DFT results

At the DFT (PBEsol) level, AlIn₄N₃Sb₂ (space group Imm2) shows an E_form of -0.02 eV per atom.